First-principles data

We ran r2SCAN meta-GGA on an In atom (neighbours O at 2.03, 2.11 and 2.18 Å; H at 1.77 Å; nearest metal In at 3.06 Å; 1.77 Å from the defect) at an O vacancy with one H 2.5 Å away (charge 0; as H on metal; the missing O was bonded to 3 In; the metals nearest to the vacant site are In at 2.1 Å, In at 2.1 Å, In at 2.2 Å, Zn at 2.9 Å and Ga at 3.5 Å) in melt-quenched amorphous InGaZnO$_{4}$ (quench rate 3 K/ps) (remark: a learned potential made the glass; it may ionize in a larger cell; this form is never the stable one in HSE06) and found that its s-orbital spin population in the atom's PAW sphere is 0.014 electrons, its p contribution to the atom's net spin in its projector augmented-wave (PAW) sphere is 0.026 electrons and its d-orbital spin population in the atom's PAW sphere is 0.010 electrons.